Computed values

Crystal & Symmetry & Case & Functional & Remark & Result \\
\hline
orthorhombic SnAlCu$_{14}$ & No. 38 & point defect $\mathrm{B_{i}}^{×}$, 48-atom simulation cell & HISS & - & DOS within ~0.4 eV of E$_F$ 0.207 states/eV per atom \\
Ni$_8$Nb & - & thin film exposing the (100) face, thickness ≈ 11 Å, indexed as {110} in the underlying cubic cell, Pd substituted for the outermost Ni & DFT (PBEsol) & - & WF 4.91 eV \\
monoclinic Al$_2$In$_4$Sr$_3$ (010) surface & No. 12 & slab thickness = 9.7 Å & r2SCAN meta-GGA & - & DOS within ~0.2 eV of E$_F$ 0.616 states/eV per atom \\
monoclinic TiC$_2$O$_6$ & No. 14 & point defect $\mathrm{B_{C}}$, B doping level: 25% & evGW0@r2SCAN & - & calculated energy gap between occupied and unoccupied states 3.144 eV \\
CaIn2SnBi2 & Pmc21 & - & DFT (PBEsol) & - & DOS within ~0.4 eV of E$_F$ 0.441 states/eV per atom \\
hexagonal SnAl$_5$Ba$_5$ & No. 187 & - & HSEsol & doubtful & DOS within ~0.4 eV of E$_F$ 0.298 states/eV per atom \\
tetragonal InAg$_{12}$Au$_3$ & No. 123 & point defect $\mathrm{Kr_{i}}^{×}$, 32-atom simulation cell & DFT (PBEsol) & - & DOS within ~0.4 eV of E$_F$ 0.259 states/eV per atom \\
IrCuZnGa & I-4m2 & - & r2SCAN+SOC & - & formation energy from the elements -0.25 eV/atom \\
hexagonal CoWGe & No. 189 & - & PBEsol+DMFT & - & largest lasting magnetic moment of any d shell in the paramagnetic regime 0.315 μB; highest instantaneous on-site magnetic moment of the d electrons 1.433 μB; mass enhancement factor 1.315 \\
Ag2Cu2AlInGa2Se4Te4 & C2 & - & DFT (PBEsol) & doubtful: the gap is so narrow that the bands may be inverted & directionally averaged hole effective mass (harmonic mean) 0.189 m0 \\
trigonal Sn$_2$TaTi$_3$ (10$\bar{1}$0) surface & No. 164 & slab thickness = 8.1 Å & r2SCAN meta-GGA & - & WF 4.26 eV \\
hexagonal GaSc$_4$C$_2$Sb & No. 187 & - & MACE-MPA-0 (machine-learned potential) & - & shear modulus (VRH average) 53.62 GPa; polycrystalline Young's modulus (Hill) 132.7 GPa; elastic stiffness c11 173.3 GPa; elastic stiffness c12 62.43 GPa; elastic stiffness c13 38.22 GPa; elastic stiffness c33 142.4 GPa \\
tetragonal Mo$_2$TaTi & No. 123 & point defect $\mathrm{Zr_{Ta}}$, 1 out of 8 & HSE06 hybrid DFT & - & substitution energy 0.93 eV \\
tetragonal AlAgCoTi (110) surface & No. 99 & slab thickness = 16.1 Å & EAM (force field) & - & surface energy γ 1.30 J/m^2 \\
orthorhombic Co$_3$Mn$_2$Si (010) surface & No. 65 & slab thickness = 17.9 Å & DFT (PBEsol) & - & mean nearest-neighbor separation 2.370 Å; film thickness (nucleus to nucleus) 16.06 Å; min. internuclear distance 2.295 Å \\
Mo6Ni7 & R-3m & - & r2SCAN meta-GGA & - & a-axis length 4.716 Å; unit-cell parameter c 25.55 Å; mass density 9.988 g/cm³; mean nearest-neighbor separation 2.455 Å; min. internuclear distance 2.348 Å \\
3C-IrSrO$_3$ (001) surface & - & slab thickness = 11.0 Å & HSEsol+SOC & - & calculated lowest direct band-gap energy E$_{dir}$ 0.445 eV \\
tetragonal Ga$_2$Ag$_2$Ca & No. 129 & - & SevenNet-0 (machine-learned potential) & - & formation energy from the elements -0.31 eV/atom \\
tetragonal FeSrBa$_2$O$_6$ (100) surface & No. 87 & slab thickness = 5.9 Å & HSE06 hybrid DFT & - & calculated band gap E$_g$ 1.21 eV \\
UCuSb2 & P4/nmm & (100) surface, 4.3 Å film & r2SCAN meta-GGA & - & net magnetic moment μ 0.57 μ_B/atom \\
cubic Ni$_4$ScMg & No. 216 & point defect $\mathrm{Mg_{Ni}}^{×}$, 24-atom simulation cell & SCAN+rVV10 & - & DOS within ~0.4 eV of E$_F$ 0.713 states/eV per atom \\
orthorhombic NiCo$_2$Rb$_2$S$_4$ (110) surface & No. 69 & slab thickness = 7.3 Å & HSE06 hybrid DFT & - & valence band maximum below the vacuum level 4.23 eV \\
rhombohedral NbTa$_2$CrC$_4$ & No. 160 & point defect $\mathrm{Mn_{Nb}}$, 1 out of 4 & r2SCAN meta-GGA & - & a-axis length 3.129 Å; unit-cell parameter c 30.01 Å; average nearest-neighbor distance at the 6-coordinate dopant site 2.188 Å; relative change in mean atomic volume -0.596 % \\
tetragonal Ni$_2$Ru$_2$Mo & No. 107 & point defect $\mathrm{W_{Mo}}$, 1 out of 5 & r2SCAN+rVV10 & - & DOS within ~0.4 eV of E$_F$ 1.174 states/eV per atom \\